trigonal LuScGa2O6 (P-3m1) was studied in DFT-HSE06, where its calculated E_gap equals 4.5 eV. A thin (001)-oriented layer of potassium fluoride (about 14 Å thick, with Ag for the outermost K) was studied in HSE06@PBE, where its calculated E_gap equals 3.6 eV. Within DFT-PBE, orthorhombic Ta3NbSe16I2 (F222) is found to have a calculated E_gap of 0.2 eV. Within optB86b-vdW, PdNiSi2 (Pmn21) is found to have a calculated E_gap of 0.0 eV. A (10-10) film of ZnO (about 14 Å thick) was studied in HSE06@PBE, where its calculated E_gap equals 2.5 eV. Within HSE06@PBE, a 2D slab of orthorhombic ordered TlCl0.5I0.5 (Amm2) (3 layers) is found to have a calculated E_gap of 1.9 eV. The (1 1 1) facet of cubic AuCd3 (Pm-3m) (7.4 Å film) was studied in DFT-PBEsol, where its calculated E_gap equals 0.0 eV. trigonal LuCuNI (P3m1) was studied in DFT-PBEsol, where its calculated E_gap equals 1.2 eV. Within DFT-HSE06, Cu3TaSe2S2 (Cmm2) is found to have a calculated E_gap of 2.7 eV. Within AM05, the (100) surface of ZrCuSi2 (P4/nmm) (3.7 Å film) is found to have a calculated E_gap of 0.0 eV. monoclinic SnGeSi6C8 (Cm) was studied in PBE+rVV10L, where its calculated E_gap equals 0.8 eV. The (1 1 0) facet of orthorhombic AuCu2Al (Pmmm) (4.4 Å film) was studied in vdW-DF2, where its calculated E_gap equals 0.0 eV.